We ran DFT-r2SCAN on Rh solute in Ni3Si (trinickel silicide) (Pm-3m) (rich limits from the elemental reference phases or the onset of spontaneous vacancy formation, neglecting secondary compound phases) (remark: this method missed its lab check; this route is in doubt) and found that its equilibrium activation energy Q for diffusion via Ni vacancies in the Ni-rich limit, measured from its lowest-energy site is 2.63 eV and its equilibrium Ea for Ni-vacancy-assisted diffusion from the ground-state site, Si-rich is 2.05 eV.